Crystal & Symmetry & Functional & Result \\
\hline
CaHfN$_2$ & R$\bar{3}$m, No. 166 & r²SCAN+rVV10 & formation energy per atom -1.9 eV/atom \\
Mn$_2$TiO$_6$ & P4$_2$/mnm, No. 136 & r²SCAN+U & frequency of the lowest Γ-point optical mode 133 cm⁻¹ \\